Computed values

ThNF (R-3m); PBEsol; Debye temperature (elastic) 352.4 K
KAgGe2H6 (Pm); HSE06; Debye temperature (elastic) 144.0 K
α-molybdenum diboride; r2SCAN+rVV10; Debye temperature (elastic) 764.8 K [measured: MoB2 (phase not stated): Debye temperature 534 K (calorimetric, low temperature, acoustic modes only convention, low-temperature heat capacity)]
LaScO3 (Imma); PBEsol; Debye temperature (elastic) 517.4 K